Computed values

crystal & symmetry & system & method & remark & result \\
\hline
one Na atom on suspended single-layer 1H-WS2 with a pair of neighbouring V_S in the upper face & - & - & RPBE on r2SCAN+rVV10 geometries & not checked against measurements & ΔE‡ for downward passage through the sheet, relative to the landing site on the upper face 7.72 eV; ΔE‡ for upward passage through the sheet, relative to the landing site on the lower face 7.41 eV \\
gas-phase reaction Ti(NEtMe)4 → Ti(NEtMe)3 + NEtMe & - & - & a collision-limit estimate on ωB97M-V//PBE0-D3(BJ) & not checked against measurements & upper bound on log10(k∞/s⁻¹) at 200 °C -14.1; upper bound on log10(k∞/s⁻¹) at 300 °C -8.1; upper bound on log10(k∞/s⁻¹) at 400 °C -3.8 \\
trigonal Al3Pt2 & P-3m1 & Pt-rich by 0.2 at.% & RPBE + transition-state theory with r2SCAN vibrations & the same calculation in r2SCAN missed its lab check on diffusion in compounds; a lower path may exist & activation energy for net-transport (non-tracer) diffusion of whole formula units along the c axis at 300 °C 1.70 eV; log10 of the mass-transport (not tracer) diffusion coefficient of whole formula units in cm²/s at 100 °C along the c axis -29.8; log10 of the mass-transport (not tracer) diffusion coefficient of whole formula units in cm²/s at 300 °C along the c axis -21.8; log10 of the mass-transport (not tracer) diffusion coefficient of whole formula units in cm²/s at 400 °C along the c axis -19.6 \\
gaseous SiMe2(NEtMe) & - & name: (ethylmethylamido)dimethylsilicon & binary-encounter-Bethe (BEB) theory on Hartree-Fock orbitals with an ωB97M-V threshold & not checked against measurements & total ionisation cross section σ_ion for 50 eV electrons 18.6 Å²; total ionisation cross section σ_ion for 70 eV electrons 19.6 Å²; total ionisation cross section σ_ion for 100 eV electrons 18.9 Å²; total ionisation cross section σ_ion for 200 eV electrons 14.8 Å²; total ionisation cross section σ_ion for 500 eV electrons 8.58 Å²; total ionisation cross section σ_ion for 1000 eV electrons 5.18 Å² \\
non-crystalline SiCN hydrogenated to 39 at.% H (cell formula Si36N22C28H54) & - & reaction Si-C + H2O → Si-OH + H-C of one molecule with one Si-C bond, Si–C scission at a site chosen as representative, 1.85 Å bond, target Si bound to 1 H, 1 N and 2 C, leaving-group C to 1 H and 3 Si at 106°, 110° and 116° to the cleaved bond & rev-vdW-DF2 on r2SCAN+rVV10 geometries & barely checked against measurements; the glass is a bond-switching model; probably about 0.2 eV too low, to judge by coupled cluster on molecules & transition-state energy relative to the gas-phase molecule and pristine glass 2.38 eV; ETS − E(lowest state of the molecule beside the bond) 2.97 eV \\
NO over fluorinated rutile TiO2(110) bearing F at 5.2 nm⁻² in terminal and 5.2 nm⁻² in bridging sites & - & associative (non-dissociative) adsorption at 0.87 nm⁻² & r2SCAN+rVV10 & the gap nearly closes, so it's sensitive to the cell and method; the surface is metastable, as it has a lower form & surface deformation energy 0.09 eV; E_def(adsorbate) 0.06 eV; interaction energy (E_int) of the distorted fragments, adsorbate and surface -0.61 eV; dispersion component of the adsorption energy from the nonlocal correlation functional -0.10 eV; change in vibrational zero-point energy (ZPE) due to adsorption 0.03 eV; highest normal-mode wavenumber of the adsorbate in the harmonic approximation 1998 cm⁻¹ \\
clean Co(0001) surface & - & tetrakis(dimethylamido)hafnium adsorbed on a full inhibitor layer of 3-hexyne (bound by hexyne → C6H9* + ½ H2; 3.4 per nm²), less one molecule per cell,, lateral cell area 1.47 nm², under 10 Pa of gas & transition-state theory on optB88-vdW//r2SCAN+rVV10 & not checked against measurements; with estimated vibrations & log₁₀ of the equilibrium fractional surface coverage of the undissociated molecule at 250 °C, reactions excluded -6.1 \\
gas-phase reaction SnH3(OEt) → SnH3(OH) + C2H4 & - & - & CCSD(T)//PBE0-D3(BJ) & not checked against measurements & ΔH_rxn at 298 K 50.9 kJ mol⁻¹ \\
amorphous Si3N4 with 4.3×10¹⁴ cm⁻² NH2 and 4.3×10¹⁴ cm⁻² NH & - & reaction [C2H3O2]* + TiCl4 → Cl* + [C2H3O2]TiCl3 at a full inhibitor layer of acetic acid (bound by AcOH + NH2* → C2H3O2* + NH3; 4.3 per nm²), less one molecule per cell,, lateral cell area 1.16 nm², under 10 Pa of gas & transition-state theory on HSE06-D3(BJ)//r2SCAN+rVV10 & not checked against measurements; its edge-sharing tetrahedra may be unusually reactive; one patch of a glass that a learned potential made; the slab has a lower form; with estimated vibrations & log10 of the net rate per site in s⁻¹ at 150 °C, ignoring competing reactions -13.1; log10 of the net rate per site in s⁻¹ at 250 °C, ignoring competing reactions -8.1; log10 of the net rate per site in s⁻¹ at 350 °C, ignoring competing reactions -5.4 \\
the second intermediate in the aqueous cleavage of the Si-Ge bond of Si(OSiH3)(GeH3)2-GeH3 (a cluster model of SiGe under its native oxide) by OH⁻ & - & 3 further explicit waters, etchant at 1 mol/L, associative path; at this point: with the bond broken and a new group on the center & B3LYP-D4/C-PCM & - & Si-Ge bond distance (bond to the leaving group) 4.486 Å \\
hexagonal Y5Ge3 & P6_3/mcm & after r2SCAN structural relaxation & r2SCAN + spin-orbit coupling + Boltzmann transport with a constant relaxation time & the same calculation in r2SCAN missed its lab check on Hall coefficients for a constant mean free path & weak-field ordinary Hall coefficient at 295 K with the magnetic field along the a axis -20.3 ×10⁻¹⁰ m³/C; low-field ordinary Hall coefficient RH at 295 K for B ∥ c -21.0 ×10⁻¹⁰ m³/C; directionally averaged low-field Hall coefficient R0 at T = 295 K -20.6 ×10⁻¹⁰ m³/C \\
amorphous form of Ga2O3 & - & O atom (bonded to 3 Ga; 3.18 Å from the defect) at an O vacancy holding two H (charge 0; as two H on metals; the missing O was bonded to 4 Ga; nearest metals Ga at 1.8 Å, Ga at 2.1 Å, Ga at 2.2 Å, Ga at 2.3 Å and Ga at 3.2 Å) & HSE06 on r2SCAN geometries & such values missed their lab check; a learned potential made the glass & ¹⁷O quadrupolar coupling constant C_Q 5.92 MHz \\
α-cristobalite SiO2(101) with 4.9 single silanols per nm² & - & etch step (*O)Si(OH)3 + H2O(g) → *OH + Si(OH)4(g) (H2O breaking the last Si-O back bond, with a neighbouring group of the surface as the proton's relay; once the site has reacted with 2 H2O), 1.63 nm² cell & HSE06-D3(BJ)//r2SCAN+rVV10 & - & vacuum-aligned lowest unoccupied level of the product slab, free of gaseous products -1.26 eV \\
amorphous oxide with a metal composition of In:Ga:Zn = 2:1:1 & - & Ga atom (with a share of the trapped electrons; neighbours O at 1.85, 1.87 and 1.96 Å; nearest metal In at 2.74 Å; 3.33 Å from the defect) at interstitial H (charge -1; as a hydroxyl; nearest metals In at 2.5 Å, In at 2.7 Å, Zn at 2.7 Å, In at 2.8 Å and Ga at 3.0 Å) & DFT (r2SCAN) & not checked against measurements; a learned potential made the glass; metals trap two of the electrons, and in HSE06 such forms are almost never as stable as charge +1; includes a lasting rearrangement of the glass; without the cell's charged background, about 0.2 eV higher per unit of positive charge; with the core hole its sign may differ & initial-state gallium 1s core-electron binding energy minus its mean value in the film without defects 0.32 eV; initial-state Ga 1s core-level binding energy shift relative to the same atom in the defect-free structure 0.47 eV \\
ligand dissociation step Al(CH3CH(CH3)O)(C2H5)_ads → Al(C2H5)_ads + CH3CH(CH3)O_ads on the Al-terminated Al3Ti(110) slab & - & - & rev-vdW-DF2 & the saddle has no imaginary mode on a rigid slab & r(Al···O) of the scissile bond in the transition structure 3.17 Å; net Bader charge of the adsorbate at the transition state -1.24 e; ZPE correction to the forward barrier -0.02 eV \\
production of OH⁻ plus IrCl2 by dissociative attachment of a free electron to vapor-phase IrCl2(OH) & - & - & B2GP-PLYP-D3(BJ)//ωB97X-D3(BJ) & not checked against measurements; a ground state's spin is unsure & thermochemical reaction threshold ΔE(0 K) 0.95 eV \\